{"compound": "alpha-PbO2-type germanium oxide", "method": "r²SCAN", "unit-cell parameter a [Å]": 4.310, "lattice constant b [Å]": 5.326, "unit-cell parameter c [Å]": 4.771, "volumetric mass density [g cm⁻³]": 6.346, "mean NN distance [Å]": 1.866, "minimum distance from O to its nearest neighbors [Å]": 1.866, "lab value": "GeO2 (amorphous): density 3600 kg/m³"}
{"compound": "manganese hafnium nitride MnHfN₂", "space_group": "P3m1", "method": "HSE06", "remark": "doubtful: a missing or small moment may come from starting with too little spin, or none", "V/N [Å³/atom]": 11.0}
{"compound": "ordered Ta₀.₅Nb₀.₅As", "space_group": "Imm2", "method": "PET-OMAD-S (machine-learned potential)", "heat of formation [eV atom⁻¹]": -0.67}
{"compound": "CaPd2Sb", "space_group": "R-3m", "method": "GGA-PBEsol", "remark": "doubtful: two programs disagree under PBEsol", "intraband plasma energy for polarisation parallel to the c axis [eV]": 3.301, "ρλ along the c-axis [10⁻¹⁶ Ω m²]": 24.72}